Calculated properties

In2AlSb3 [I-4m2, tetragonal]; PBE+D3(BJ) (remark: doubtful: it includes the strain energy of another functional's geometry); formation energy: -0.05 eV/atom
B2 PtAl [Pm-3m], (110) surface, 4.3 Å film; PBEsol; work function: 5.04 eV